First-principles data

According to hybrid DFT (HSE06), interstitial Mo in cubic Sc2O3 (space group Ia-3) has a distance from the Mo atom to its nearest neighbour, O (charge 0) of 2.19 Å.